Computed values

DFT (r2SCAN) predicts that an O atom (bonded to 2 In and 1 Ga; 2.13 Å from the defect) at interstitial H (charge +1; as a hydroxyl; nearest metals In at 2.6 Å, In at 2.6 Å, In at 2.7 Å, Ga at 2.8 Å and Ga at 2.8 Å) in reduced-density amorphous InGaZnO4 (ρ = 5.53 g cm⁻³) (remark: not checked against measurements; a learned potential made the glass; includes a lasting rearrangement of the glass; without the cell's charged background, about 0.2 eV higher per unit of positive charge; with the core hole its sign may differ) has an initial-state O 1s binding-energy shift (relative to its element's mean in the defect-free film) of 0.28 eV and an initial-state O 1s binding-energy shift (relative to the same atom without the defect) of -0.10 eV.
B3LYP-D4/C-PCM with 12 explicit outer waters gives [TiO(HPO4)(H2O)4] in water (octahedral, singlet, ligand bound by 1 phosphoryl O, protonated at phosphoryl O; ligand, in any protonation state: phosphate) a mean bond length from Ti to the ligand's phosphoryl O of 1.932 Å, a mean bond length from Ti to oxo of 1.644 Å, a mean bond length from Ti to water of 2.248 Å, a number of hydrogen bonds donated to the outer waters of 7 and a number of hydrogen bonds accepted from the outer waters of 6.